Calculated properties

Compound	System	Method	Remark	Ionization energy [eV]
MoS2	2D form	revPBE	-	5.82
InS	2D form, +1.6% biaxial strain in its plane	PBE+D3	-	6.18
MgO	2D form	DFT-PBEsol	-	5.01
Sb2S3	2D form, -1% biaxial strain in its plane	r2SCAN+D4	-	6.29
ordered As2Se1.5S1.5	2D form, +1% uniaxial strain along a shortest lattice vector	DFT-PBE	doubtful	5.64
In2ClBr	sheet, +2% biaxial strain in its plane	HSE06@PBE	doubtful	5.52
ordered MoSe0.5Te1.5	2D form, +1% uniaxial strain in its plane, at right angles to a shortest lattice vector, other dimensions held	DFT (r2SCAN)	doubtful	4.94
ordered WS0.5Se1.5	2D form	DFT-PBEsol	doubtful	5.43